r2SCAN+D3(BJ) run on Se5Zr (Cmcm), uniaxial ε_[001] = -2.4%, ε_⊥ = 0 finished: E(ε) − E(0) = 3.915 meV per atom, applied uniaxial stress (σ > 0 for tension) = -2.057 GPa
hybrid DFT (HSE06) run on Y4Te3S4 (C2/m), +2.4% shear strain between [100] and [010] finished: calculated direct gap E_g,dir = 2.189 eV